Calculated properties

Within r2SCAN meta-GGA, orthorhombic MgIrZn [Imma] is found to have a log moment slope with log volume of 7.82 and a hydrostatic bulk modulus of 137 GPa.
La3ScMg [C2/m] was studied in r2SCAN meta-GGA, where its log moment slope with log volume equals 6.32 and its hydrostatic bulk modulus equals 23.8 GPa.
orthorhombic Sr4InN [Cmcm] was studied in r2SCAN+rVV10, where its log moment slope with log volume equals 1.28 and its hydrostatic bulk modulus equals 22.8 GPa.
Within r2SCAN+rVV10, LiEuBi [Pnma] is found to have a log moment slope with log volume of -0.01 and a hydrostatic bulk modulus of 34.6 GPa.
orthorhombic WCrB2 [Amm2] was studied in r2SCAN meta-GGA, where its log moment slope with log volume equals 2.88 and its hydrostatic bulk modulus equals 293 GPa.
Within r2SCAN meta-GGA, tetragonal TiCrPd6 [P4/mmm] is found to have a log moment slope with log volume of 0.60 and a hydrostatic bulk modulus of 175 GPa.
Within r2SCAN meta-GGA, Mn16SiC4 [C2/m] is found to have a log moment slope with log volume of 1.23 and a hydrostatic bulk modulus of 108 GPa.
Ti3V3Au2 [R32] was studied in r2SCAN meta-GGA, where its log moment slope with log volume equals 2.74 and its hydrostatic bulk modulus equals 145 GPa.
monoclinic Ca2YIrO6 [P2_1/c] was studied in r2SCAN meta-GGA, where its log moment slope with log volume equals 0.05 and its hydrostatic bulk modulus equals 153 GPa.
orthorhombic La2Co2Ag [Cmmm] was studied in r2SCAN meta-GGA, where its log moment slope with log volume equals 0.88 and its hydrostatic bulk modulus equals 55.8 GPa.
Within r2SCAN+rVV10, MnSbSe3 [Pnma] is found to have a log moment slope with log volume of 0.24 and a hydrostatic bulk modulus of 38.6 GPa.
orthorhombic Fe3Ir5 [Cmmm] was studied in r2SCAN meta-GGA, where its log moment slope with log volume equals 0.74 and its hydrostatic bulk modulus equals 275 GPa.
Within r2SCAN meta-GGA, rhombohedral LaMnNi2 [R-3m] is found to have a log moment slope with log volume of 0.45 and a hydrostatic bulk modulus of 82.1 GPa.
monoclinic Ag2Mg2AsO6 [C2/m] was studied in r2SCAN meta-GGA, where its log moment slope with log volume equals -4.20 and its hydrostatic bulk modulus equals 68.7 GPa.
Ni3Cu [Pmmn] was studied in r2SCAN meta-GGA, where its log moment slope with log volume equals 0.85 and its hydrostatic bulk modulus equals 204 GPa.
tetragonal LaAu2F8 [I422] was studied in r2SCAN meta-GGA, where its log moment slope with log volume equals 0.00 and its hydrostatic bulk modulus equals 34.6 GPa.
orthorhombic MnPt6Zn5 [Cmmm] was studied in r2SCAN meta-GGA, where its log moment slope with log volume equals 0.29 and its hydrostatic bulk modulus equals 192 GPa.
Within r2SCAN meta-GGA, Ca2Ni16Zn [R3m] is found to have a log moment slope with log volume of 0.97 and a hydrostatic bulk modulus of 151 GPa.
Within r2SCAN meta-GGA, tetragonal Sc4Mg5Ag [P4/mmm] is found to have a log moment slope with log volume of 1.38 and a hydrostatic bulk modulus of 53.3 GPa.
monoclinic Ag2OF2 [C2/m] was studied in r2SCAN meta-GGA, where its log moment slope with log volume equals 0.18 and its hydrostatic bulk modulus equals 21.4 GPa.
Within r2SCAN meta-GGA, orthorhombic Sm3NiSi2 [Pnma] (remark: 4f moments left out) is found to have a log moment slope with log volume of 0.08 and a hydrostatic bulk modulus of 74.6 GPa.
Within r2SCAN meta-GGA, EuPdSi [P213] is found to have a log moment slope with log volume of 0.04 and a hydrostatic bulk modulus of 80.8 GPa.
Within r2SCAN+U, Sr4ZnFe3O12 [Im-3m] is found to have a log moment slope with log volume of 0.57 and a hydrostatic bulk modulus of 146 GPa.
Within r2SCAN meta-GGA, hexagonal Co6NiRh [P-6m2] is found to have a log moment slope with log volume of 0.71 and a hydrostatic bulk modulus of 219 GPa.